Simulation summary

Ce2Co2GeH2Sn (space group P4mm); r²SCAN; density of states within about 0.2 eV of the Fermi level: 1.206 states/eV per atom